At the r2SCAN meta-GGA level, NiSi2V (#58) shows an atomic volume of 12.1 A^3/atom.